NaMgAs in P4/nmm / PBE0@PBE / calculated smallest direct gap: 2.288 eV
Ge2As2Te5 in P-3m1, +4.5% biaxial strain in the (0001) plane / HSE06@PBE (remark: doubtful: the step to a band edge, which was taken from another method's bands, may not hold here) / calculated smallest direct gap: 0.520 eV
ZnSn3O4, 2D form, keeping the CdSn3O4 lattice / DFT-PBE / calculated smallest direct gap: 2.617 eV
PtSe2, 2D form / DFT-HSE06 / calculated smallest direct gap: 2.272 eV